Simulation summary

orthorhombic As2Pd (space group Pnnm) | r2SCAN | L* (CIELAB colour) 79 | CIE a* 1 | yellowness (b*) -3 | C* 3
monoclinic Ba2N2Se (space group C2/c) | r2SCAN+rVV10 | volume per atom 25 Å3/atom
tetragonal Au4Cs6H (space group P4/mnc) | r2SCAN | formation enthalpy -0.3 eV atom⁻¹
monoclinic Ag2Ca2Ge (space group C2/m) | r2SCAN | nearest-neighbour bond length d(Ag–Ge) 2.61 angstrom | nearest-neighbour bond length d(Ca–Ag) 3.11 angstrom | nearest-neighbour bond length d(Ca–Ge) 3.11 angstrom